Calculated properties

formula	space group	system	functional	remark	result
Ca4GeSi	P4/mmm	-	r2SCAN meta-GGA	-	modulus of rigidity (G) 27 GPa; Young's modulus 66 GPa
Ca3SrSe4	Cmmm	-	r2SCAN+rVV10	-	mass density 4.03 g/cm3; decomposition energy ΔE_d (compound minus competing phases) 12 meV atom⁻¹; E_coh 4.76 eV/atom
Ga2InOs	P42/mnm	(212)-oriented surface	r2SCAN+rVV10	-	surface energy per unit area 1.50 J m⁻²
SnInPd	Cmce	(221)-oriented surface	r2SCAN meta-GGA	-	surface energy per unit area 0.86 J m⁻²
K3NaTe2O6	P-3	-	r2SCAN+rVV10	-	calculated energy gap 3.63 eV
Rh3LiO6	Pnma	-	r2SCAN meta-GGA	-	calculated energy gap 0.00 eV
Al8Pt4LiNa	R-3m	-	r2SCAN meta-GGA	-	total magnetic moment per atom 0.00 μ_B/atom
La8PdTa6MoO32	P1	element: H	r2SCANh	-	mean binding energy of hydrogen atoms in the host's interstices 1.21 eV; ΔV/V_0 on H insertion 0.9 %; inserted H per f.u. 1; calculated electronic band gap with the voids filled by H atoms 1.35 eV
SnNi2Mg3	Fd-3m	(100)-oriented surface	r2SCAN meta-GGA	on the second side of (100), next to Ni, at a higher saddle than the lowest, with the bond at 1.34 Å	H2 dissociation TS energy (r2SCAN) -0.24 eV
MoZr2Si2	P4/mbm	-	r2SCAN meta-GGA	-	B_0 172 GPa
K2ScMo2O8F	P42/m	-	r2SCAN+U+rVV10	-	formation energy per atom -2.45 eV/atom
Ag5Cu	C2/m	(11-2)-oriented surface	the study of adsorption in HSE06 (starting from r2SCAN's structures)	-	ΔE_H* (HSE06) 0.07 eV; CO adsorption energy (HSE06) -0.49 eV; atomic hydrogen adsorption energy minus CO adsorption energy with the HSE06 hybrid functional 0.56 eV
GaBe3Ti2	P63/mmc	(11-20)-oriented surface	r2SCAN meta-GGA	-	surface energy per unit area 2.35 J m⁻²
NbTiHfC3	Imm2	-	DFT (PBEsol)	-	cell volume per atom 11.1 A^3/atom
Ag3Ga4O8	R-3m	-	r2SCAN meta-GGA	-	cell volume per atom 12.5 A^3/atom
Ag2ZnSnS4	Pc	-	HSE06 hybrid DFT	-	calculated E_g (direct) 1.77 eV; calculated E_gap with SO coupling 1.76 eV